First-principles data

r2SCAN+rVV10 run on single Cu adatom at an Ag-substituted B-type step of Cu(111), with every second edge atom replaced by Ag (remark: the adatom is metastable, as it's lower once it enters or rearranges the surface; the added element's arrangement is assumed) finished: energy at the step's foot relative to the terrace = -0.626 eV